| Compound | Space group | Method | E_form [eV atom⁻¹] |
|---|---|---|---|
| CrFr₄Po₄ | No. 121 | r2SCAN+rVV10 | -0.71 |
| FeMo₅V₆ | No. 71 | r2SCAN meta-GGA | -0.10 |
| Au₂Ti₃ | No. 139 | r2SCAN meta-GGA | -0.38 |
| NaFe₃S₂O₁₄H₆ | No. 5 | r2SCAN+U | -1.54 |
| UGdTe₄ | No. 44 | r2SCAN+rVV10 | -1.23 |
| SnCrKTe₃ | No. 11 | r2SCAN+rVV10 | -0.61 |
| Al₇Cu₁₆Er₆ | No. 225 | r2SCAN meta-GGA | -0.42 |
| AuMgF₆ | No. 15 | r2SCAN meta-GGA | -2.05 |
| Mo₂MnCaO₈ | No. 119 | r2SCAN+U | -2.28 |
| Ce₂NaK₃S₆ | No. 12 | r2SCAN+rVV10 | -1.84 |
| PdGaSn | F-43m | r2SCAN meta-GGA | -0.39 |
| SbP₄O₁₂ | No. 15 | r2SCAN meta-GGA | -2.00 |
| TaMnO₃F | No. 2 | r2SCAN+U | -2.95 |
| Ti3Ni2IrAl3 | P-62m | r2SCAN meta-GGA | -0.64 |
| Mn₃Sm₂Sb₄S₁₂ | No. 2 | r2SCAN meta-GGA | -1.03 |
| alpha-OsP4 | P21/c | r2SCAN meta-GGA | -0.45 |
| Au₃CuF₉ | No. 20 | r2SCAN meta-GGA | -1.21 |
| Sn₄InBa | No. 216 | r2SCAN meta-GGA | -0.23 |
| Ga₃RuSc₂ | No. 194 | r2SCAN meta-GGA | -0.71 |
| WFe3Pd12 | P4/mmm | r2SCAN meta-GGA | -0.11 |
| CaHAsO₄ | No. 13 | r2SCAN meta-GGA | -1.98 |
| Ni₂NbSe₃ | No. 11 | r2SCAN+rVV10 | -0.63 |
| SnInSc₄C₂ | No. 187 | r2SCAN meta-GGA | -0.73 |
| Mo₅B₆ | No. 65 | r2SCAN meta-GGA | -0.46 |
| BiAu₂Ca₂ | No. 65 | r2SCAN+rVV10 | -0.84 |
| W₃V₃Si₂ | No. 155 | r2SCAN meta-GGA | -0.40 |
| AuRh₅La₈ | No. 82 | r2SCAN meta-GGA | -0.75 |
| PuBeF₅ | No. 15 | r2SCAN meta-GGA | -3.78 |
| Ta2TeS3 | Imm2 | r2SCAN+rVV10 | -1.00 |
| Fe3O2F4 | Pm | r2SCAN+U | -2.22 |
| Sn₃FeV₁₂ | No. 47 | r2SCAN meta-GGA | -0.07 |
| Cm(BF₄)₃ | No. 176 | r2SCAN meta-GGA | -3.37 |